With transition-state theory on rev-vdW-DF2//r²SCAN+rVV10 (no better than guessing on published processes), we obtain for the initial uptake of HfCl4 after the inhibitor trimethylamine (100 Pa; a layer with a one-molecule gap in each cell wherever it stays) on bare W(110) versus amorphous Si3N4 with 4.3 NH2 and 4.3 NH per nm² (gas-phase precursor at a pressure of 10 Pa) (remark: this method missed its lab check on sticking probabilities; first steps on ideal surfaces, not a film's selectivity; one patch of a glass that a learned potential made; the limits are for a further step that takes 1 s or no time; the slab has a lower form; this approach missed its lab check on selectivity; uptake on Si3N4 may be too high; uptake on W(110) is rough) a lower limit of the common logarithm of the W(110)-to-Si3N4 uptake-rate ratio at 150 °C of -1.6, a lower limit of the common logarithm of the W(110)-to-Si3N4 uptake-rate ratio at 250 °C of -4.8, a lower limit of the common logarithm of the W(110)-to-Si3N4 uptake-rate ratio at 350 °C of -6.8, a maximum log10 ratio of uptake rates, W(110) over Si3N4, at 150 °C (upper bound) of 0.0, a maximum log10 ratio of uptake rates, W(110) over Si3N4, at 250 °C (upper bound) of 0.0 and a maximum log10 ratio of uptake rates, W(110) over Si3N4, at 350 °C (upper bound) of 0.0.